DFT results

When an O atom (bonded to 3 In and 1 Ga; 3.43 Å from the defect) at interstitial H (charge +1; as a hydroxyl; nearest metals Ga at 2.4 Å, In at 2.6 Å, Ga at 2.9 Å, In at 3.0 Å and In at 3.2 Å) in non-crystalline In-Ga oxide of metal composition In:Ga = 1:1 is calculated with r2SCAN (remark: such values missed their lab check; a learned potential made the glass), the ¹⁷O C_Q is 3.38 MHz and the electric field gradient asymmetry parameter is 0.42. We ran r2SCAN+rVV10//rev-vdW-DF2 on the reaction MoH2Cp2* → MoH2(cyclo[CCHCHCHCH])(Cp)* + H* on Si-terminated Mo5Si3(110) (remark: the same calculation in rev-vdW-DF2 missed its lab check; the saddle has no imaginary mode on a rigid slab) and found that its ETS − EIS, with the adsorbed reactant as initial state is 0.82 eV and its saddle-point energy with respect to the gaseous reactant is -0.89 eV. When gaseous Co(CO)(PH3) (name: carbonyl(phosphine)cobalt) is calculated with ωB97M-V//ωB97X-D3(BJ) (remark: not checked against measurements), the IP_ad is 5.89 eV. We ran optB88-vdW//r2SCAN+rVV10 on bis(cyclopentadienyl)cobalt adsorbed on non-crystalline SiO2 with 4.1 surface OH groups per square nanometer (1.45 nm² cell) (remark: not checked against measurements; one patch of a glass that a learned potential made; the slab has a lower form) and found that its energy change on adsorption of the intact molecule (negative if bound) is -1.08 eV. When an O atom (bonded to 2 Ga and 1 Zn at 1.87 to 2.07 Å) in low-density amorphous InGaZnO4 (5.24 g/cm³) (defect-free, quenched sample 5) is calculated with HSE06 on r2SCAN geometries (remark: such values missed their lab check; a learned potential made the glass), the ¹⁷O C_Q is 5.01 MHz. We ran rev-vdW-DF2 on Sc(cyclo[CCHCHCHCH]) adsorbed on Sc/Si-terminated ScSi(010) (axes c < a < b) (remark: the program warned about an electronic state) and found that its shortest Sc–Si bond length between adsorbate and surface is 2.66 Å, its shortest bond from adsorbate Sc to surface Sc is 3.22 Å, its shortest C–Sc bond length between adsorbate and surface is 2.33 Å, its longest intra-adsorbate Sc-C bond length is 2.49 Å and its r_max(C–C), adsorbate-internal bonds is 1.44 Å. When an O vacancy (charge +1; the missing O was bonded to 3 Ga; nearest metals Ga at 1.8 Å, Ga at 1.8 Å, Ga at 2.8 Å, Ga at 3.1 Å and Ga at 3.6 Å) in amorphous Ga2O3 is calculated with r2SCAN (remark: not checked against measurements; a learned potential made the glass; this form is never the stable one in HSE06), the standard deviation of the full EPR spectrum due to In, Ga and H hyperfine splittings is 81.7 mT, the root-mean-square width of the entire electron spin resonance spectrum arising from indium, gallium and hydrogen hyperfine interactions (neglecting the nucleus that broadens it most) is 34.6 mT and the participation ratio (PR) of the spin density as a fraction of a roughly 180-atom cell is 0.037. We ran r2SCAN on monoclinic (P21/c) HfO2 with Ca on 3.12% of the cation sites and compensating vacancies on 1.56% of the O sites (clamped to the polar phase's (001) plane at -1% biaxial strain, in its own lowest orientation, one quasi-random Hf31CaO63 cell) (remark: not checked against measurements) and found that its mean static k value at fixed strain is 17.0, its static permittivity normal to the film at fixed strain, with its long axis along the film's normal and its twofold axis in the film's plane is 14.7, its average high-frequency dielectric constant ε∞ is 4.52, its smallest principal static relative permittivity, strain-clamped is 14.3, its intermediate principal value of the clamped static dielectric tensor is 18.2 and its highest principal static k value at fixed strain is 18.5. When a C atom (bonded to 3 H and C; one of 2 alike) of gaseous 3-hexyne (isolated molecule) is calculated with r2SCAN on r2SCAN+rVV10 geometries, the ground-state Bader charge of C is 0.03 e and the Bader charge of C with the core hole (hole charge included) is -1.06 e. We ran r2SCAN with HSE06 band edges on an As dopant on an O site (AsO) in orthorhombic HfZrO4 (Cmmm, orthorhombic) (on the 4g site with 1 Hf + 2 Zr neighbours at a mean 2.10 Å, with the pure elements as reservoirs) (remark: not checked against measurements) and found that its defect formation energy E^f for a mid-gap Fermi level is 7.38 eV and its defect charge state q (EF at midgap) is 3 e. We ran PBEsol on r2SCAN geometries on 1/6[-1-12](111) slip in cubic ZrN (Fm-3m, cubic) (remark: not checked against measurements) and found that its γus (normal relaxation only) is 1616 mJ/m² and its generalized stacking fault energy (GSFE) at the end of the slip path, relaxed only normal to the fault plane is 1158 mJ/m². When a Si dopant on a N site (SiN) in wurtzite GaN (net spin 2 μB at charge +1 and 1 μB at charge 0) is calculated with HISS (remark: one charge is never the lowest (negative U); the same atoms are lower as another defect; the carrier changes its orbital on the way; from an extrapolated curve; such barriers missed their lab check, and real ones can be far lower), the classical e⁻ capture barrier (CCD curve crossing, q_initial = +1) is 1.30 eV and the classical hole trapping barrier from configuration-coordinate potential energy curves, defect charge 0 before capture is 0.45 eV. When the reaction RuCpEt(CO)2 → Ru(C5H5)Et(CO)* + CO* (RuCpEt(CO)2 = dicarbonyl(cyclopentadienyl)(ethyl)ruthenium) on bare platinum(111) (1.07 nm² cell) is calculated with optB88-vdW//r2SCAN+rVV10 (remark: not checked against measurements; its electronic state is in doubt), the ΔE, separated reactants → adsorbed products, annealed surface is -2.59 eV. We ran PBE0-D3(BJ)/SMD//B3LYP-D4 on the wet-etch step in which liquid water breaks the Si-C bond of SiF3-CH2CH2SiH3 (cluster model for SiC or SiCO) (3 further explicit waters, in pure water, associative path) (remark: this method missed its lab check; the change with temperature is unreliable) and found that its log10(k_Eyring/s⁻¹) per bond at 80 °C in pure water is -9.5 and its log10(k_Eyring/s⁻¹) per bond at 160 °C in pure water is -7.0. We ran r2SCAN+rVV10//rev-vdW-DF2 on orthorhombic MoI2 (Cmce, orthorhombic) (remark: not checked against measurements) and found that its formation enthalpy (from solid Mo and I₂ gas) is -0.71 eV atom⁻¹. We ran HSE06 on r2SCAN geometries on a Zn atom (bonded to 5 O; 3.94 Å from the defect) at an O vacancy holding one H (charge +1; as H on metal; the missing O was bonded to 3 Ga; nearest metals Ga at 1.7 Å, Ga at 1.9 Å, Ga at 2.0 Å, Zn at 3.5 Å and Zn at 3.5 Å) in a-InGaZnO (In:Ga:Zn = 1:3:2) (remark: such values missed their lab check; a learned potential made the glass) and found that its nuclear quadrupole coupling constant C_Q of ⁶⁷Zn is -11.8 MHz. We ran HSE06 on an interstitial N atom (N(i)) in diamond cubic Si (in its lowest form at each charge) and found that its formation energy relative to the unstrained crystal at -1.5% hydrostatic volume strain, charge -1, Fermi energy at the valence band edge is 92 meV, its formation energy relative to the unstrained crystal at +1.5% hydrostatic volume strain, charge -1, Fermi energy at the valence band edge is -94 meV, its strain-induced change in formation energy of the defect in charge state -1 with the Fermi level at the valence band maximum, most favourable orientation, (001) biaxial strain of +2% is -334 meV, its E_form(ε = -1%) − E_form(ε = 0), uniaxial σ ∥ [110], q = -1, EF = EV, lowest-energy orientation is -99 meV and its E_form(ε = +1%) − E_form(ε = 0), uniaxial σ ∥ [110], q = -1, EF = EV, lowest-energy orientation is -138 meV. When the reaction [C6H5S]* + Hf(NMe2)4 → NMe2* + [C6H5S]Hf(NMe2)3 (Hf(NMe2)4 = tetrakis(dimethylamido)hafnium) at a full inhibitor layer of benzenethiol (bound by PhSH + OH* → C6H5S* + H2O; 4.2 per nm²) on amorphous HfO2 with 6.7 OH per nm² (1.19 nm² cell, gas at 10 Pa) is calculated with transition-state theory on rev-vdW-DF2//r2SCAN+rVV10 (remark: not checked against measurements; from a constrained structure, not a true saddle; one patch of a glass that a learned potential made; with estimated vibrations), the log10 of the forward rate constant from the adsorbed state (s⁻¹) at 250 °C is -17.4. When substitutional Cl at the O site in a-InGaZnO with In:Ga:Zn = 2:1:2 (at an O site originally bonded to Ga at 1.82 Å, In at 2.17 Å, In at 2.27 Å, In at 2.31 Å) is calculated with r2SCAN (remark: a learned potential made the glass; not checked against measurements; one site in one model), the reaction energy ΔE for V_O (charge 0) + ½Cl2 → filled site (charge +1) with EF at the conduction band minimum (negative if favourable) is -1.72 eV and the reaction energy ΔE for V_O (charge +2) + ½Cl2 → filled site (charge +1) with EF at the conduction band minimum (negative if favourable) is -1.40 eV. When the gas-phase dissociative ionization e⁻ + BH(OMe) → BH⁺ + OCH3 + 2 e⁻ is calculated with CCSD(T)//ωB97X-D3(BJ) (remark: not checked against measurements), the thermodynamic threshold energy at 0 K is 14.77 eV. When thermal ALD of NbSi2 on Si-terminated NbSi2(10-12) from Nb(CH3O)5, then SiH2Cl2 (doses: 10 Pa for 2 s then 100 Pa for 10 s, with 5 s purges) is calculated with a mean-field microkinetic model on RPBE//rev-vdW-DF2 (worse than guessing on published processes) (remark: this model missed its lab check; growth from the precursor alone may be false; the model has no sink for the precursor's carbon, so any that stays limits growth; saturation is unsure, as dense layers rebuild the surface; no growth of NbSi2; that may be false, as this functional puts deposition too far uphill), the net Nb loading per cycle at T = 100 °C is 0.00 atoms/nm², the net Si loading per cycle at T = 100 °C is 0.00 atoms/nm², the net Nb loading per cycle at T = 200 °C is -0.0054 atoms/nm², the net Si loading per cycle at T = 200 °C is -0.011 atoms/nm², the net Nb loading per cycle at T = 300 °C is 0.00 atoms/nm² and the net Si loading per cycle at T = 300 °C is 0.00 atoms/nm². We ran DD-RSH-CAM on an interstitial Mo atom (Mo(i)) in rhombohedral Pb2ZrTiO6 (R3m, rhombohedral) (remark: a lower state may be missing; this method missed its lab check on levels) and found that its ZPL of the conduction-band-to-defect transition (initial charge state +4) is 2.25 eV, its relaxation energy E_rel (electron capture, initial charge +4) is 1.09 eV, its vertical emission energy for radiative electron capture by the +4 state is 1.16 eV and its emission FWHM at 300 K for electron capture in charge state +4 is 0.68 eV. When Re on Ge's site in diamond-cubic Ge (Fd-3m) (net spin 1 μB at charge 0 and 0 μB at charge -1) is calculated with DD-r2SCAN (remark: from an extrapolated curve; such barriers missed their lab check, and real ones can be far lower), the classical hole trapping barrier from configuration-coordinate potential energy curves, defect charge -1 before capture is 0.00 eV. When a 3-atom Ru cluster on hydroxylated α-Al2O3(0001), with 15.3 bridging OH per nm² (lowest form found, unreacted with the surface) is calculated with r2SCAN+rVV10 (remark: this method missed its lab check), the E_f/atom, referenced to the bulk metal is 3.84 eV and the cohesive energy per atom of the adsorbed cluster, including its bonding to the surface, vs. free atoms (positive = bound) is 2.83 eV. We ran r2SCAN on hexagonal SiC (P63mc, hexagonal) (4H polytype, in biaxial tension in (0001), equal strains in the plane, free along its normal) (remark: on a k-mesh that may miss the band edges) and found that its calculated band gap at 0% biaxial strain is 2.61 eV, its calculated band gap at 0.8% biaxial strain is 2.62 eV, its calculated band gap at 2% biaxial strain is 2.53 eV, its calculated band gap at 4% biaxial strain is 2.28 eV, its calculated band gap at 6% biaxial strain is 2.05 eV and its calculated band gap at 8% biaxial strain is 1.88 eV. When Cl solute at the Σ9 (221)[1-10] STGB in fcc Ir (substituting for Ir, 4.51 solute atoms per nm²) is calculated with LAK + Landauer transport (remark: the same calculation in r2SCAN missed its lab check on pure metals' clean boundaries; the solute changed the boundary's structure; may not be converged), the RA_doped − RA_clean is 0.154 fΩ m², the AR is 0.829 fΩ m², the average reflection probability R is 61.5 % and the Landauer conductance per unit area is 0.7417 ×10¹⁵ S/m². We ran r2SCAN+rVV10 on AbA-BcB-CaC-AbA stacked 4-layer WSe2 (sites lettered from the bottom, anions in capitals, in an applied vertical field D/ε0, positive upward, atoms held fixed, steps are vacuum above minus below, without the applied field's own drop) (remark: not checked against measurements) and found that its electrostatic potential step Δφ at 2 V/nm is 4295.7 mV. When gaseous Rh(MeCp)(CO)2 (name: dicarbonyl(methylcyclopentadienyl)rhodium) is calculated with ωB97X-D3(BJ), the shortest distance from the central rhodium atom to a ligand carbon atom is 1.863 Å, the center-to-ligand d_max(Rh–C) is 2.288 Å, the θ_C-Rh-C is 91 °, the smallest C-Rh-MeCp angle is 134 degrees and the largest C-Rh-MeCp angle is 135 degrees. When Rb interstitial in hydrogenated amorphous silicon carbonitride (a-SiCN:H, 39 at.% H) (charge +1, mean over cells' lowest sites) is calculated with r2SCAN (remark: the glass is a bond-switching model), the q_Bader(Rb) is 0.89 e and the net magnetic moment (spin) is 0 μB. When the gas-phase reaction SnMe3(O2CH) → SnHMe3 + CO2 is calculated with transition-state theory on ωB97M-V//PBE0-D3(BJ) (remark: not checked against measurements), the log10 of the high-pressure-limit unimolecular rate constant k∞ in s⁻¹ at 200 °C is -5.9, the log10 of the high-pressure-limit unimolecular rate constant k∞ in s⁻¹ at 300 °C is -2.5 and the log10 of the high-pressure-limit unimolecular rate constant k∞ in s⁻¹ at 400 °C is -0.2. When the dissociative attachment of a free electron to PO2I (gas phase, products POI⁻ and O) is calculated with PBE0-D3(BJ)//ωB97X-D3(BJ) (remark: not checked against measurements), the thermodynamic threshold energy at 0 K is 3.12 eV. We ran transition-state theory on r2SCAN+rVV10 on the reaction HfCp(OMe)3 → Hf(OMe)3* + C5H5* (HfCp(OMe)3 = (cyclopentadienyl)trimethoxohafnium) on bare copper(111) (0.88 nm² cell, gas at 10 Pa) (remark: this method missed its lab check on sticking probabilities; crowded by its periodic images; with estimated vibrations) and found that its Arrhenius activation energy referenced to the adsorbed state at 250 °C is 0.72 eV, its log10 of the attempt frequency for reaction from the adsorbed state in s⁻¹ at 250 °C is 12.6, its log10 of the forward rate constant from the adsorbed state (s⁻¹) at 250 °C is 5.6, its log10 of the reverse rate constant in s⁻¹ at 250 °C is 2.8 and its log10 of the forward rate per site in s⁻¹ at 250 °C, ignoring the reverse reaction is 1.7.